First-principles data

r2SCAN run on F at the Σ13 (510)[001] symmetric tilt grain boundary in bcc W, one solute atom per 0.77 nm² (remark: not checked against measurements; the fracture surfaces are metastable) finished: free-surface segregation energy from a substitutional site in bulk W (negative if bound) (solute at its most stable site on either fracture surface) = -7.24 eV